teepleite (BClH4Na2O4) / G0W0+BSE / binding energy of the lowest zero-momentum exciton 1.216 eV / refractive index at λ = 589 nm from the Bethe–Salpeter equation 1.575; vs expt.: refractive index = 1.503 (teepleite, at 589 nm, along c)
NaBaCoH6 (space group F-43m), +2.25% shear strain between [110] and [001] / DFT (PBEsol) / strain energy 0.258 meV atom⁻¹ / shear stress 0.311 GPa
double perovskite Ba2FeMoO6 (space group Fm-3m) / mBEEF (remark: doubtful: it includes the strain energy of another functional's geometry) / heat of formation -2.56 eV atom⁻¹
Ga8S3Se5 (space group P3m1) / r2SCAN+D4 / electron effective mass 0.23 m0